{"formula": "zinc-blende Si0.5Ge0.5", "case": "defect pair of the Si vacancy and B replacing Ge, ordered alloy, charge state -1, C_3v symmetry", "xc": "r2SCAN meta-GGA", "remark": "the ground state's spin is unsure; another spin is lower in r2SCAN", "mean distance from B to 3 Si neighbours (for the defect's B, 64-site cell, one k-point) [Å]": 2.037, "net spin moment [μB]": 2}